Calculations on an O vacancy with added S near the interface of amorphous HfO2 on amorphous In2O3 (6.5 Å into the amorphous In2O3 from interface 1) with HISS (remark: one site in one model; includes a wider rearrangement of the stack; the same calculation in HSE06 missed its lab check) yield a transition level above valence band of amorphous In2O3 (+3/+2) of 1.13 eV.